{"formula": "NbVB3", "sg": "Cmcm", "xc": "r²SCAN", "bulk modulus [GPa]": 292}
{"formula": "BaCa2La", "sg": "P4/mmm", "xc": "r²SCAN", "Ba 5d projected DOS at the Fermi level (states/eV per Ba atom)": 1.00, "Ca 3d projected DOS at the Fermi level (states/eV per Ca atom)": 0.36, "La 5d projected DOS at the Fermi level (states/eV per La atom)": 1.42, "La 4f projected DOS at the Fermi level (states/eV per La atom)": 0.081}
{"formula": "La2YRh4Sn3", "sg": "P-4m2", "xc": "r²SCAN", "per-atom electron population of the occupied La(5d) states": 2.0, "barycentre of the filled part of the La 5d band referenced to the Fermi energy [eV]": -2.21, "per-atom electron population of the occupied La(4f) states": 0.2, "barycentre of the filled part of the La 4f band referenced to the Fermi energy [eV]": -1.69, "per-atom electron population of the occupied Y(4d) states": 2.1, "barycentre of the filled part of the Y 4d band referenced to the Fermi energy [eV]": -2.34}
{"formula": "intermetallic VNi4Pd3", "sg": "I4/mmm", "xc": "r²SCAN", "⟨ε2^inter⟩ (800–2500 nm)": 83}